oxygen vacancy (V_O) close to the interface between amorphous Al2O3 and amorphous InGaZnO4, 6.6 Å into the amorphous InGaZnO4 from interface 2 by TASK (remark: one site in one model; a metastable level in HSE06; includes a wider rearrangement of the stack; the same calculation in HSE06 missed its lab check) → transition level above valence band of amorphous InGaZnO4 (+1/0) 1.45 eV
O vacancy next to 2 N incorporated in place of 2 O near the interface of an amorphous SiO2 film on amorphous InGaZnO4 in model 2, 3.2 Å into the amorphous InGaZnO4 from interface 1 by TASK (remark: one site in one model; a metastable level in HSE06; the glass itself may hold the carrier; the defect moves or rebonds away from this site; includes a wider rearrangement of the stack; an unsure charge correction; the same calculation in HSE06 missed its lab check) → transition level above valence band of amorphous InGaZnO4 (+4/+3) 2.21 eV